Calculated properties

We ran PBEsol on r2SCAN geometries on an extra La atom in amorphous Ru50Ti50 (relaxed from the largest voids, mean over sites) (remark: not checked against measurements; a learned potential made the glass) and found that its heat of solution relative to bulk La is 1.26 eV and its saddle-point solution energy of the lowest-barrier hop vs. bulk La is 2.54 eV.

When the reaction Ru(acac)3* → Ru(CH3C(O)CC(CH3)O)(acac)2* + H* on Al-terminated RuAl(100) precovered with 14.9 Al per nm² (1.61 nm² cell, acac: acetylacetonate) is calculated with harmonic transition-state theory on r2SCAN+rVV10//rev-vdW-DF2 (remark: the same calculation in rev-vdW-DF2 missed its lab check on clean surfaces' barriers; the barrier may be far too high, as the path may not begin at the reactant's lowest pose; the layer is metastable; the barrier may be too low, as DFT didn't follow the whole path; may be too fast, as any rise to the separated fragments isn't counted), the log10 of the rate constant of the forward reaction in s⁻¹ at 200 °C is -1.4, the log10 of the rate constant of the forward reaction in s⁻¹ at 300 °C is 1.3, the log10 of the rate constant of the forward reaction in s⁻¹ at 400 °C is 3.2 and the log10 of the reactive sticking coefficient at 300 °C is 0.0.

We ran G0W0@ωB97X-D3(BJ)//ωB97X-D3(BJ) on gaseous MoCl2Br3 (name: tribromodichloromolybdenum) (remark: not checked against measurements) and found that its ionisation energy of occupied level 7, counted from the highest, degenerate levels grouped is 11.2 eV, its ionisation energy of occupied level 8, counted from the highest, degenerate levels grouped is 11.4 eV, its ionisation energy of occupied level 9, counted from the highest, degenerate levels grouped is 12.2 eV, its ionisation energy of occupied level 10, counted from the highest, degenerate levels grouped is 12.6 eV, its ionisation energy of occupied level 11, counted from the highest, degenerate levels grouped is 12.7 eV and its ionisation energy of occupied level 12, counted from the highest, degenerate levels grouped is 13.2 eV.

When a surface Ru atom (bonded to H, O and 9 Ru, and to Si of the adsorbate; 1.0 Å below the adsorbate-free surface's top heavy atom) beside intact adsorbed SiH2(NEt2)2 on Ru(0001), with a quarter layer of O in hcp hollows (2×2) (coverage 0.57 per nm²) is calculated with PBEsol ΔSCF on r2SCAN+rVV10 geometries (remark: its lab check passed, but had no case like this; partly dissociated, with a bond stretched by over 18%; at best metastable, as a reacted form is lower; a bond of the surface opens), the Ru 3d5/2 core-level binding energy (CLBE, Fermi-level reference, aligned to one measured peak) is 280.14 eV and the E_B(Ru 3d5/2) − E_B(substrate Ru 3d5/2) is 0.14 eV.

When the protolysis of CpRh(CO)2 by CH3SH in the gas phase, giving Rh(CH3S)(CO)2 and cyclopentadiene is calculated with transition-state theory with Eckart tunneling on PBE0-D3(BJ)//ωB97X-D3(BJ) (remark: the same calculation in ωB97M-V missed its lab check on rates; part of the path wasn't followed, so the barrier may be higher), the base-10 logarithm of the limiting high-pressure rate constant k_∞ in cm³ molecule⁻¹ s⁻¹ at 100 °C is -23.6, the base-10 logarithm of the limiting high-pressure rate constant k_∞ in cm³ molecule⁻¹ s⁻¹ at 200 °C is -21.0, the base-10 logarithm of the limiting high-pressure rate constant k_∞ in cm³ molecule⁻¹ s⁻¹ at 300 °C is -19.7 and the base-10 logarithm of the limiting high-pressure rate constant k_∞ in cm³ molecule⁻¹ s⁻¹ at 400 °C is -19.0.

We ran RPBE//r2SCAN+rVV10 on the etch reaction CuCl(s) + HBr(g) → CuBr(g) + HCl(g) of bulk CuCl (F-43m) (remark: only r2SCAN+rVV10 has a lab check's verdict) and found that its overall ΔE per removed atom is 1.13 eV.

When the band of the rock of CH3 bonded to N (mixed with the antisymmetric N-C stretch of CH3 bonded to N; the 2nd highest in wavenumber of 3 such; 8 modes per cell) at the reacting site after the step Zn-O-H* + Hf(NMe2)4 → Zn-O-Hf(NMe2)3* + HNMe2 (earlier: ZnMe2 binds at O-H and loses Me as CH4, then H2O replaces the grafted group's Me with OH, releasing CH4) on (101) surface of α-cristobalite SiO2 with 4.9 Q³ silanols/nm² (computational cell 1.6 nm² in area) is calculated with r2SCAN+rVV10 (remark: not checked against measurements; the product may have lower forms), the IR intensity per cell with the field normal to the surface is 7.0 km/mol.

When the vacancy–copper complex (V_As–Cu_Ga) in zincblende gallium arsenide (F-43m) (charge -1, atom: As with 1 Cu at 2.30 Å and 3 Ga at 2.41 to 2.43 Å, 2.3 Å from the defect) is calculated with DFT (r2SCAN) (remark: the vacancy's electrons may be shared out unevenly), the ground-state Bader charge of As is -0.61 e and the Bader charge difference Δq of As (defective minus pristine crystal) is 0.06 e.